Simulation summary

- Heusler Rh2CuSn (space group Fm-3m, #225), Pt-for-Rh substitution, 1/16 substitution: SG4 (remark: doubtful: it includes the strain energy of another functional's geometry) substitution energy -0.06 eV
- Mo2 S8 Ta1 Ti1 (space group P-6m2, #187), Sb-for-Mo substitution, 1/6 substitution: rVV10 substitution energy 4.39 eV